Simulation summary

hcp Ru Σ7 (213̄0)[0001] symmetrical tilt grain boundary with Sn impurity, substitutional at a Ru site 2.7 Å from the GB plane, one solute per 0.61 nm² by r2SCAN meta-GGA (remark: this method missed its lab check) -> impurity segregation energy with respect to the substitutional position in bulk Ru (negative = attractive) -0.86 eV